hybrid HSE06, Reuss's bound at 300 K predicts that MnGeO4 (Cmmm) has a Reuss bulk modulus at 300 K by HSE06 of 243.6 GPa. hybrid HSE06, Reuss's bound at 300 K gives TiVCrAl (F-43m) a Reuss bulk modulus at 300 K by HSE06 of 116.1 GPa.